DFT results

B3LYP-D4/C-PCM with 12 explicit outer waters predicts that [Ta(C₆H₄O₂)₂(OH)₂]- (solvent: water) (octahedral, singlet, ligand bound by 4 phenolic O; ligand, in any protonation state: catecholate) has a d_mean(Ta–O_phenolic) of 2.052 angstrom, a d_avg(Ta–OH) of 1.929 angstrom, a H-bond count with outer waters (solute as donor) of 2 and a number of hydrogen bonds accepted from outer-sphere water molecules of 7.